Computed values

| compound | symmetry | functional | degree of current spin polarization (negative when minority-spin dominated) [%] | smallest unscreened plasma frequency for any polarisation direction [eV] | largest principal plasma frequency [eV] | ρ0λ [10⁻¹⁶ Ω m²] | ρλ along the best axis [10⁻¹⁶ Ω m²] | ρ0λ along the worst transport axis [10⁻¹⁶ Ω m²] |
|---|---|---|---|---|---|---|---|---|
| Sc6RhTe2 | P-62m | r2SCAN | 17 | 1.46 | 2.76 | 26.6 | 14.5 | 45.9 |